{"compound": "Na2BeI4", "space_group": "No. 121", "method": "HSE06", "calculated E_g (direct) [eV]": 5.05}